First-principles data

crystal & space group & case & theory & remark & result \\
\hline
NbRh$_2$Hg & I4/mmm & +2% biaxial strain in the (001) plane, other dimensions held & SevenNet-l3i5 (machine-learned potential) & doubtful: it relaxed to a cell whose proportions differ from the given one's by over 8% & total energy per atom referenced to zero strain 14.13 meV/atom; average in-plane stress (σ$_{xx}$ + σ$_{yy}$)/2 (tensile > 0) 6.438 GPa \\
MgScCu$_2$ & Fm-3m & - & HSEsol & - & B$_0$ 85 GPa \\